Computed values

CoWP [Pnma], (001) biaxial strain, ε = +3% by r²SCAN -> electronic density of states near the Fermi level (within about 0.4 eV) 0.548 states/eV per atom